Calculated properties

Ba6AuScHf2Ge2O18 in I4/mmm; DFT-r2SCAN; E_f -2.79 eV atom⁻¹
tetragonal O9P2Sn4 in I-42m, tetragonal, reaction: cathode_Li; the RPA on a reaction (on r²SCAN's orbitals, with some energies from r²SCAN+rVV10) (remark: from its rivals); average discharge voltage to a 1.5 V cutoff vs. Li metal (RPA) 2.60 V
beta-Fe2O(PO4) in I41/amd; r²SCAN+U; E_f -2.08 eV atom⁻¹
TiVAs2 in P21/m, (101) surface; DFT-PBEsol; specific surface energy 1.50 J/m^2
Mg3Mo in Cmcm; DFT-r2SCAN; E_f 0.26 eV atom⁻¹
Ti8RuCu2Te in P-1; HSE06+D3; calculated Eg 0.00 eV
tetragonal Ag2Cu2O3 in I4_1/amd, tetragonal; DFT-HSE06; maximum magnetic moment on an individual atom 0.70 μ_B; Js 0.00 T; energy change from FM to the most stable non-FM ordering -13 meV per magnetic atom
Sc2Ge5 in C2/m; DFT-r2SCAN; density 5.21 g/cm³; E_hull (compound itself excluded from the hull) 86 meV per atom; cohesive energy per atom 4.35 eV atom⁻¹; total DOS at the Fermi energy 0.25 per eV per atom